At the r2SCAN+D4 level, monoclinic SrZnGa<sub>2</sub>O<sub>5</sub> (No. 5) shows a lowest q = 0 optical phonon frequency ν<sub>opt</sub> (minus sign if imaginary) of 48.50 cm^-1, an average ε<sub>∞</sub> of 3.798 and a long-wavelength refractive index n<sub>∞</sub> averaged over polarisation directions of 1.949.